Crystal  Space group  Case  Theory  Result
ZrMoRu2N2  P4mm  -  DFT-LDA  DOS within ~0.2 eV of EF 0.773 states/eV per atom
Ni3Au  #166  -  GGA-PBEsol  DOS within ~0.2 eV of EF 1.505 states/eV per atom; Fermi velocity averaged over the Fermi surface 2.312 10⁵ m/s; spin polarization ratio near the Fermi energy -75.32 %; largest local spin magnetic moment μ_spin 0.666 μ_B
NbCd  #51  +1% isotropic strain within the (001) plane  GGA-PBEsol  DOS within ~0.2 eV of EF 0.803 states/eV per atom; Fermi velocity averaged over the Fermi surface 3.706 10⁵ m/s; strain energy 2.525 meV/atom; average of the two in-plane principal stresses (tension taken as positive) 2.487 GPa
Sr2RuNbO6  I4/m  +2.25% biaxial strain in the (001) plane, other dimensions held  GGA-PBE  DOS within ~0.2 eV of EF 0.345 states/eV per atom; spin polarization ratio near the Fermi energy -87.18 %; largest local spin magnetic moment μ_spin 0.772 μ_B; strain energy 13.94 meV/atom; average of the two in-plane principal stresses (tension taken as positive) 7.722 GPa